DFT results

With r2SCAN on HSE06 geometries, we obtain for Ag on Zn's site next to Si on Zn's site in wurtzite ZnO in P63mc (charge +2, spin 1/2, about C1 symmetry, nucleus: Ag with 3 O at 2.06 to 2.13 Å, part of the defect and with the most spin) (remark: transition-metal guests' couplings missed their lab check; the orbital term is left out, and may be large) an isotropic ¹⁰⁷Ag hyperfine coupling a of 63.7 MHz and an axial ¹⁰⁷Ag hyperfine coupling b (A∥ = a + 2b) of 21.9 MHz.